crystal	symmetry	case	theory	remark	absorption onset (α = 1 μm⁻¹) with SOC [eV]
Cd3Te2S	P3m1	gap: HSE06, wavelength: 589, thickness: 500	r2SCAN with spin-orbit coupling, by independent particles and with the shift to HSE06's gap, where absorption reaches 1 per μm	-	0.93
KCaSiO3(OH)	P2_1	gap: HSE06, wavelength: 589, thickness: 500	r2SCAN with spin-orbit coupling, by independent particles and with the shift to HSE06's gap, where absorption reaches 1 per μm	0.88 eV above the gap	7.00
Tl2AlF5	P4/mmm	gap: HSE06, wavelength: 589, thickness: 500	r2SCAN with spin-orbit coupling, by independent particles and with the shift to HSE06's gap, where absorption reaches 1 per μm	by direct transitions alone, 0.08 eV above the indirect gap	4.76